{"formula": "amorphous indium-gallium oxide (1:5 In:Ga)", "case": "O atom (bonded to 1 In and 2 Ga; 3.19 Å from the defect) at an O vacancy (charge 0; the missing O was bonded to 3 Ga; nearest metals Ga at 1.5 Å, Ga at 1.7 Å, Ga at 1.9 Å, Ga at 3.6 Å and Ga at 3.6 Å)", "xc": "LAK on r2SCAN geometries", "remark": "such values missed their lab check; a learned potential made the glass", "quadrupole coupling C_Q of ¹⁷O [MHz]": 4.98}
{"formula": "amorphous oxide with a metal composition of In:Ga:Zn = 10:1:1", "case": "O atom (neighbours Ga at 1.85 Å (which has 4 O), Zn at 2.09 Å (5 O), In at 2.10 Å (4 O); 3.0 Å from the defect) at an O vacancy holding one H (charge +1; as H on metal; the missing O was bonded to 3 In and 1 Ga; nearest metals Ga at 1.9 Å, In at 2.3 Å, In at 2.5 Å, In at 2.8 Å and In at 3.5 Å)", "xc": "r2SCAN", "remark": "such values missed their lab check; a learned potential made the glass; the sign means little, as η is near 1", "quadrupole coupling C_Q of ¹⁷O [MHz]": 3.99, "field-gradient asymmetry η": 0.98}
{"formula": "glassy Ga2O3", "case": "O atom (bonded to 3 Ga; 2.65 Å from the defect) at an O vacancy (charge +2; the missing O was bonded to 4 Ga; nearest metals Ga at 2.1 Å, Ga at 2.1 Å, Ga at 2.3 Å, Ga at 2.4 Å and Ga at 3.1 Å)", "xc": "HSE06 on r2SCAN geometries", "remark": "such values missed their lab check; a learned potential made the glass", "quadrupole coupling C_Q of ¹⁷O [MHz]": 6.21}
{"formula": "glassy InGaZnO4", "case": "O atom (bonded to 1 In, 1 Ga and 2 Zn; 2.68 Å from the defect) at an O vacancy with one H 2.1 Å away (charge -1; as H on metal; the missing O was bonded to 1 Ga and 2 Zn; the metals nearest to the vacant site are Zn at 1.4 Å, Ga at 1.6 Å, Zn at 2.8 Å, Zn at 3.4 Å and Zn at 3.6 Å)", "xc": "HSE06 on r2SCAN geometries", "remark": "such values missed their lab check; a learned potential made the glass; metals trap two of the electrons, and in HSE06 such forms are almost never as stable as charge +1", "quadrupole coupling C_Q of ¹⁷O [MHz]": 4.40}